L10 CrPt by DFT-r2SCAN → computed band gap 0.0 eV
wurtzite BP, -3.6% [0001] uniaxial strain by r2SCAN+D3(BJ) → static dielectric constant κ 9 [measured: unstrained BP (cubic, F-43m): static permittivity 11 (298 K)]
TiNi3Li2 (space group P4/mmm), at the lattice parameters of TiNi3Zn2 by MGGAC → average DOS within approximately ±0.2 eV of the Fermi level 0.671 states/eV per atom
ZnAl2GeO6 (space group P-3m1) by BEEF-vdW → volume 11 A^3/atom